Simulation summary

According to rVV10, TaWN$_2$ (No. 174) (remark: doubtful: it includes the strain energy of another functional's geometry) has a heat of formation of -0.65 eV per atom.
According to PBEsol, HfTi$_3$O$_8$ (No. 71) has a heat of formation of -3.25 eV per atom.
According to rev-vdW-DF2, H$_5$As$_2$PO$_{10}$ (No. 2) has a heat of formation of -1.28 eV per atom.
According to PBE, tetragonal rutile vanadium(IV) oxide has a heat of formation of -2.34 eV per atom. In the lab, it shows a formation enthalpy of -713 kJ/mol (tetragonal).
At the RPBE level, RuCu$_2$Al$_6$ (No. 164) (remark: doubtful: it includes the strain energy of another functional's geometry) shows a heat of formation of -0.22 eV per atom.
At the PBE level, TaNbO5 (Pmn21) (remark: doubtful: it includes the strain energy of another functional's geometry) shows a heat of formation of -2.75 eV per atom.
According to PBEsol, ZrFe6Si6 (P6/mmm) (remark: not the ground state) has a heat of formation of -0.59 eV per atom.
At the PBE level, MoW2O9 (P-3m1) shows a heat of formation of -2.06 eV per atom.
At the PBE level, LaYZr$_2$O$_7$ (No. 74) shows a heat of formation of -3.49 eV per atom.
At the PBE level, AuCuSnBi (No. 156) shows a heat of formation of -0.04 eV per atom.
At the r2SCAN level, Tl$_3$SiF$_7$ (No. 127) shows a heat of formation of -2.68 eV per atom.
At the PBE+D3(BJ) level, 3R-zirconium(II) chloride shows a heat of formation of -1.84 eV per atom. In experiments on ZrCl2 (phase not stated), the formation enthalpy is -120 kcal/mol (single crystal, 298.15 K).